Task: estimate the r2SCAN+U result for Ag1 O2 Ti1 (space group Cmc21).
Answer: cell volume per atom 12.6 Å3/atom

Task: estimate the r2SCAN+rVV10 result for Ga2O(CN2)2 (space group P42/mnm).
Answer: cell volume per atom 13.9 Å3/atom

Task: estimate the hybrid DFT (HSE06) result for Br2 Cd1 Cl3 (space group P1).
Answer: calculated smallest direct gap 2.34 eV and calculated SOC-corrected band gap 2.31 eV

Task: estimate the r2SCANh result for Hf1 Li6 Mg7 P8 (space group F-43m).
Answer: formation energy -0.88 eV atom⁻¹